## Mo2SSe2Te (C2/m), 2D sheet, 1 monolayer
MGGAC results
remark: doubtful
CBM depth below vacuum: 3.75 eV

## Rb2PBr5, (100) slab, ca. 12 Å thick, in the ordered crystal's own setting, outermost Br sites occupied by Cl
LDA results
CBM depth below vacuum: 3.47 eV

## HfZrSSe3, sheet
HSE06 results
CBM depth below vacuum: 4.93 eV

## SnMnTl2Cl6(11-20) surface (R-3), 7.4 Å slab
HSE12 results
remark: not the ground state
CBM depth below vacuum: 3.05 eV

## α-ThCl4(001) surface, 12.8 Å slab
r²SCAN results
CBM depth below vacuum: 4.53 eV

## HCoOCl(11-20) surface (P63mc), 8.2 Å slab
HISS results
CBM depth below vacuum: 2.76 eV

## ScSe2 (P-1), sheet, 1 layer
LDA results
CBM depth below vacuum: 4.68 eV

## NaIBr2(11-20) surface (P63/mmc), 6.9 Å slab
LDA results
CBM depth below vacuum: 4.64 eV

## LiCN4H2O (P-1), 2D sheet, number of layers: 2
rVV10 results
CBM depth below vacuum: 1.77 eV

## SnCdSb2, (110) slab, thickness ≈ 14 Å, As substituted for the outermost Sb
HSE06 results
CBM depth below vacuum: 4.24 eV

## PtSn2Se6 (P-31m), 2D sheet, number of layers: 4
r2SCAN+rVV10 results
CBM depth below vacuum: 4.79 eV

## TlYGeBr6(11-20) surface (P312), 3.6 Å slab
HSE06 results
remark: doubtful: the cell's symmetry or starting geometry may have kept it from a lower structure
CBM depth below vacuum: 3.55 eV

## Cd2OSe(110) surface (Cmc21), 3.6 Å slab
HSE06 results
CBM depth below vacuum: 3.55 eV

## Sc2S2Se(100) surface (Immm), 7.4 Å slab
GAM results
CBM depth below vacuum: 3.86 eV

## Zn2HgS2Se(11-20) surface (P3m1), 9.9 Å slab
HISS+SOC results
CBM depth below vacuum: 3.98 eV

## WMo4Se10 (Cm), sheet, 1 layer
r2SCAN+D3(BJ) results
CBM depth below vacuum: 3.93 eV